DFT results

Q: What does SCAN give for PtNiAgAl3 (P4mm) (on the lattice of PtNiCuAl3)?
A: The D(E) averaged from about 0.2 eV below to about 0.2 eV above E_F is 0.265 states/eV per atom.

Q: What does PBEsol give for hexagonal intermetallic BaAg2 (No. 191)?
A: The D(E) averaged from about 0.2 eV below to about 0.2 eV above E_F is 0.387 states/eV per atom, the mean Fermi speed is 6.168 10⁵ m/s, the modulus of rigidity (Hill average) is 16.31 GPa, the Hill Young's modulus E_H is 42.91 GPa, the elastic tensor component C11 is 74.83 GPa and the elastic tensor component C12 is 44.31 GPa.

Q: What does WC give for AgZrTa (Cmme)?
A: The D(E) averaged from about 0.2 eV below to about 0.2 eV above E_F is 0.963 states/eV per atom.

Q: What does HSE06 give for Mg7Ga (P-6m2)?
A: The D(E) averaged from about 0.2 eV below to about 0.2 eV above E_F is 0.321 states/eV per atom.

Q: What does PBEsol give for MoZnAl2 (I-4m2) (remark: doubtful: the average over energy may be far from the value at the Fermi level itself, and can even change the other way)?
A: The D(E) averaged from about 0.2 eV below to about 0.2 eV above E_F is 0.139 states/eV per atom.

Q: What does WC give for orthorhombic intermetallic Au3Ag (No. 65)?
A: The D(E) averaged from about 0.2 eV below to about 0.2 eV above E_F is 0.302 states/eV per atom and the mean Fermi speed is 11.62 10⁵ m/s.

Task: estimate the HSE06 result for Cr2Ta2C3 (C2/m) (+1% biaxial strain in the (010) plane).
Answer: D(E) averaged from about 0.2 eV below to about 0.2 eV above E_F 0.268 states/eV per atom, E_strain 3.991 meV atom⁻¹ and average in-plane normal stress (+ tensile, − compressive) 5.841 GPa

Task: estimate the PBEsol result for Y4Au3Cd (P4/mmm).
Answer: D(E) averaged from about 0.2 eV below to about 0.2 eV above E_F 0.694 states/eV per atom, modulus of rigidity (Hill average) 32.80 GPa, Hill Young's modulus E_H 87.08 GPa, elastic tensor component C11 122.3 GPa, elastic tensor component C12 68.52 GPa and elastic tensor component C13 66.84 GPa

Q: What does HSE06 give for NiPd5 (Cmmm)?
A: The D(E) averaged from about 0.2 eV below to about 0.2 eV above E_F is 0.393 states/eV per atom, the spin polarisation near the Fermi level is -50.62 % and the maximum local spin moment is 1.474 μ_B.

Task: estimate the TM result for orthorhombic intermetallic HfNbPd4 (No. 47).
Answer: D(E) averaged from about 0.2 eV below to about 0.2 eV above E_F 0.459 states/eV per atom

Q: What does rVV10 give for MgGe2HgTe4 (P2/m) (on the lattice of MgSn2HgTe4)?
A: The D(E) averaged from about 0.2 eV below to about 0.2 eV above E_F is 0.277 states/eV per atom.

Task: estimate the WC result for Ge2Sn4SiC (Amm2) (-1.6% uniaxial strain along [100]).
Answer: D(E) averaged from about 0.2 eV below to about 0.2 eV above E_F 0.185 states/eV per atom

Q: What does MS2 give for half-Heusler CoNbSb (No. 216)?
A: The D(E) averaged from about 0.2 eV below to about 0.2 eV above E_F is 1.208 states/eV per atom and the mean Fermi speed is 2.592 10⁵ m/s.

Q: What does HSE06 give for T′-phase lanthanum cuprate (biaxial ε_∥ = +2%, (001) plane)?
A: The D(E) averaged from about 0.2 eV below to about 0.2 eV above E_F is 0.089 states/eV per atom.

Task: estimate the r²SCAN-L result for tetragonal intermetallic TiCuGa2 (No. 123).
Answer: D(E) averaged from about 0.2 eV below to about 0.2 eV above E_F 0.413 states/eV per atom and mean Fermi speed 4.859 10⁵ m/s

Task: estimate the rSCAN result for rhombohedral intermetallic Sc2NiZn3 (No. 166).
Answer: D(E) averaged from about 0.2 eV below to about 0.2 eV above E_F 0.624 states/eV per atom

Q: What does r2SCAN give for tetragonal lanthanum disilicide (LaSi2) (No. 141) (at the lattice parameters of YSi2)?
A: The D(E) averaged from about 0.2 eV below to about 0.2 eV above E_F is 0.395 states/eV per atom.

Q: What does r²SCAN+rVV10 give for cubic intermetallic RuPd3 (No. 221)?
A: The D(E) averaged from about 0.2 eV below to about 0.2 eV above E_F is 1.433 states/eV per atom, the mean Fermi speed is 3.526 10⁵ m/s, the free-carrier plasma energy averaged over all directions is 7.570 eV and the orientation-averaged ρλ product is 4.522 10⁻¹⁶ Ω m².

Q: What does HSE06 give for tetragonal CMo2N2Ti (No. 107)?
A: The D(E) averaged from about 0.2 eV below to about 0.2 eV above E_F is 0.245 states/eV per atom.

Task: estimate the MS1 result for orthorhombic scandium nickel germanide (Sc2Ni2Ge) (No. 71) (biaxial ε_∥ = +3%, (010) plane).
Answer: D(E) averaged from about 0.2 eV below to about 0.2 eV above E_F 0.650 states/eV per atom

Q: What does HISS give for tetragonal intermetallic YV2Ga2 (No. 139) (at a pressure of 10 GPa)?
A: The D(E) averaged from about 0.2 eV below to about 0.2 eV above E_F is 0.652 states/eV per atom.

Task: estimate the LDA result for orthorhombic hafnium zirconium molybdenum nitride (HfZr2MoN4) (No. 47).
Answer: D(E) averaged from about 0.2 eV below to about 0.2 eV above E_F 0.384 states/eV per atom

Task: estimate the revTPSS result for tetragonal intermetallic TiTa2W (No. 123).
Answer: D(E) averaged from about 0.2 eV below to about 0.2 eV above E_F 1.387 states/eV per atom and mean Fermi speed 4.096 10⁵ m/s

Q: What does HSE06 give for tetragonal intermetallic YHfRuAg (No. 99)?
A: The D(E) averaged from about 0.2 eV below to about 0.2 eV above E_F is 0.524 states/eV per atom and the mean Fermi speed is 4.623 10⁵ m/s.

Q: What does HSE06 give for Ru2CoAl4 (R-3m)?
A: The D(E) averaged from about 0.2 eV below to about 0.2 eV above E_F is 0.281 states/eV per atom.

Task: estimate the PBEsol result for hexagonal intermetallic CrCo2 (No. 194).
Answer: D(E) averaged from about 0.2 eV below to about 0.2 eV above E_F 1.083 states/eV per atom, modulus of rigidity (Hill average) 144.5 GPa, Hill Young's modulus E_H 369.7 GPa, elastic tensor component C11 490.7 GPa, elastic tensor component C12 206.4 GPa and elastic tensor component C13 138.6 GPa

Q: What does LDA give for tetragonal tantalum tetrafluoride (TaF4) (No. 139)?
A: The D(E) averaged from about 0.2 eV below to about 0.2 eV above E_F is 0.544 states/eV per atom.

Task: estimate the PBEsol result for Sn3MnO (Pm-3m).
Answer: D(E) averaged from about 0.2 eV below to about 0.2 eV above E_F 0.483 states/eV per atom, spin polarisation near the Fermi level -25.88 % and maximum local spin moment 4.290 μ_B

Q: What does r²SCAN+SOC give for orthorhombic tantalum zirconium molybdenum carbide (Ta2ZrMoC4) (No. 47)?
A: The D(E) averaged from about 0.2 eV below to about 0.2 eV above E_F is 0.340 states/eV per atom.

Task: estimate the PBEsol result for Hf4AlSiC2 (P-6m2) (on the lattice of Ti4AlSiC2).
Answer: D(E) averaged from about 0.2 eV below to about 0.2 eV above E_F 0.328 states/eV per atom

Task: estimate the AM05 result for tetragonal yttrium cobalt phosphide (YCo2P2) (No. 139) (biaxial ε_∥ = -2.4%, (100) plane).
Answer: D(E) averaged from about 0.2 eV below to about 0.2 eV above E_F 0.554 states/eV per atom, spin polarisation near the Fermi level -17.98 % and maximum local spin moment 0.565 μ_B

Q: What does LDA give for tetragonal manganese aluminum germanide (Mn2AlGe) (No. 107)?
A: The D(E) averaged from about 0.2 eV below to about 0.2 eV above E_F is 0.618 states/eV per atom and the mean Fermi speed is 2.085 10⁵ m/s.